Computed values

At the r2SCAN shifted to the HSE06 gap level, Ba3InRh2O9 (space group P63/mmc) shows a refractive index at 589 nm (across c) of 2.22 and a refractive index at 589 nm (along c) of 0.27.

According to r2SCAN+U shifted to the HSE06 gap, NaSrCrO4 (space group P21/m) has an onset of direct absorption at 10 per μm of 4.95 eV.

According to DD-RSH-CAM, F on O's site in Ba4O3 (space group P-43m) has a transition level above valence band (+1/0) of 0.37 eV and a transition level below conduction band (+1/0) of 0.07 eV.

At the r2SCAN+rVV10 level, HgC4N2H4Cl2 (space group C2/m) shows a field gradient Vzz (Hg) of -8.96 ×10²¹ V/m², a field gradient's asymmetry (Hg) of 0.13, a quadrupole coupling size (Hg) of 83.9 MHz, a highest NQR line (Hg) of 42.1 MHz and a field gradient Vzz (C) of 3.55 ×10²¹ V/m².

At the r2SCAN meta-GGA level, CaHfNbIr2 (space group I-4m2) shows a field gradient Vzz (Ir) of -23.7 ×10²¹ V/m², a field gradient's asymmetry (Ir) of 0.22, a quadrupole coupling size (Ir) of 468 MHz and a highest NQR line (Ir) of 236 MHz.

At the r2SCAN + spin-orbit coupling level, LaY3Co8 (space group R3m) shows an orbital moments (spins along c, La) of -0.023 μB and an orbital moments (spins along a, La) of -0.019 μB.

According to r2SCAN meta-GGA, MgAu2Al (space group P63/mmc) has a quadrupole coupling size (Au) of 97.8 MHz and a highest NQR line (Au) of 48.9 MHz.

According to r2SCAN with HSE06 band edges, N-site O in Sr3BN3 (space group P4/mmm) (Wyckoff 1c, x = 0.5, y = 0.5, z = 0, in the chemical potential limit that most favors the defect) (remark: further charges may be stable) has a formation energy with Fermi level in mid gap of -0.30 eV.

According to r2SCAN + spin-orbit coupling, YWC2 (space group Pnma) (remark: The undoped crystal's own electrons and holes change the coefficient by 10 μV/K or more up to 10²¹ per cm³ at 300 K, up to 10²¹ at 600 K and up to 10²¹ at 900 K, and the second set's often at heavier doping and lower temperature too. Those values, of which some even have their sign reversed, hang on the overlap, and on giving electrons and holes the same relaxation time. r2SCAN can close a real gap. HSE06 gives these bands no gap) has a undoped Seebeck coefficient (300 K) of -1 μV/K, a undoped Seebeck coefficient (600 K) of -1 μV/K and a undoped Seebeck coefficient (900 K) of -4 μV/K.

According to r2SCAN with HSE06 band edges, W-site Mo in W2O3(PO4)2 (space group Pnma) (Wyckoff 4c, x = 0.2, y = 0.25, z = 0.6, in the chemical potential limit that most favors the defect) has a formation energy with Fermi level at valence band top (charge -1) of 3.19 eV.

At the r2SCAN with HSE06 band edges level, vanadium-site Si in SrV2O6 (strontium metavanadate) (space group C2/m) (under the most favorable growth conditions for the defect) (remark: The perfect crystal gains by a distortion that a defect or a carrier set off in another calculation, so it is probably unstable at 0 K, and these numbers are for the undistorted form) shows a formation energy with Fermi level in mid gap of 1.95 eV.

At the r2SCAN + spin-orbit coupling level, electrons as charge carriers in Mg4V2O9 (space group P-3c1) (remark: The electrons are so heavy that they may hop rather than move in bands, which the calculation assumes) shows a highest power factor over relaxation time (300 K) of 17 ×10¹⁰ W/(m K² s), a highest power factor over relaxation time (600 K) of 20 ×10¹⁰ W/(m K² s) and a highest power factor over relaxation time (900 K) of 19 ×10¹⁰ W/(m K² s).